AgCuPO4 (P21/c) by r²SCAN (remark: without LO-TO splitting) -> maximum zone-center phonon frequency (no LO-TO splitting) 1084 cm^-1